[DFT (r2SCAN)] AgCuCdSiSe4 [I-4]: n(Si 3p) per atom summed over filled states = 2.2, n(Se 4p) per atom summed over filled states = 4.8, selenium 4p band centre (filled states only, valence band top at zero) = -3.38 eV
[r2SCAN shifted to the HSE06 gap] K2UTeO7 [#14]: n(0) = 1.82, electronic dielectric constant = 3.31, real refractive index (589 nm) = 1.86, double refraction at long wavelengths = 0.042, Δn(589 nm) = 0.037, Abbe number = 32